Computed values

- cubic magnesium tungsten oxide Mg3WO6 (space group Ia-3), ion: Cu, by: interstitial, directions: 1: r2SCAN (on a learned potential's structures, which DFT didn't relax again where its forces were small, with any size correction from that potential's own relaxations) migration energy E_m of Cu_i along the easiest route 0.48 eV
- monoclinic magnesium zinc oxide MgZn5O6 (space group Cm): hybrid DFT (HSE06) calculated E_g^dir 2.81 eV
- orthorhombic magnesium zinc sulfide Mg3ZnS4 (space group Pmn21): DFT (r2SCAN) crystal density 2.53 g cm⁻³, formation energy with respect to competing phases 26 meV atom⁻¹, atomisation energy per atom 3.78 eV per atom
- hexagonal zinc titanium oxide Zn2Ti3O8 (space group P63mc): DFT (r2SCAN) electron polaron level below the CBM 1.11 eV, energy gain on self-trapping of an excess electron 0.41 eV